{"compound": "orthorhombic Sc₅Se₄S", "space_group": "Immm", "method": "r2SCAN meta-GGA", "unit-cell parameter a [Å]": 3.819, "lattice parameter b [Å]": 5.412, "lattice parameter c [Å]": 19.18}
{"compound": "Sc4AsSbBi2", "space_group": "P2/m", "system": "Sn substituting for Bi (site 1 of 2), 1 in 8", "method": "r2SCAN meta-GGA", "unit-cell parameter a [Å]": 7.148, "lattice parameter b [Å]": 4.103, "lattice parameter c [Å]": 7.185, "average bond length at the dopant site (6 nearest neighbors) [Å]": 2.993, "atomic volume change ΔΩ/Ω0 [%]": -0.316}
{"compound": "monoclinic NiTi₃Ge₂Si₂", "space_group": "Pm", "system": "silver atom occupying a nickel lattice site (Ag_Ni), 1 out of 4", "method": "r2SCAN meta-GGA", "unit-cell parameter a [Å]": 4.935, "lattice parameter b [Å]": 3.662, "lattice parameter c [Å]": 6.795, "average bond length at the dopant site (6 nearest neighbors) [Å]": 2.651, "atomic volume change ΔΩ/Ω0 [%]": 1.422}
{"compound": "orthorhombic Al₆TaTi₅", "space_group": "Cmmm", "system": "zirconium atom occupying a titanium lattice site (Zr_Ti) (next to 8 Al, 1 Ta and 3 Ti), 1 out of 15", "method": "r2SCAN meta-GGA", "unit-cell parameter a [Å]": 5.646, "lattice parameter b [Å]": 8.166, "lattice parameter c [Å]": 8.488, "average bond length at the dopant site (12 nearest neighbors) [Å]": 2.889, "atomic volume change ΔΩ/Ω0 [%]": 1.147}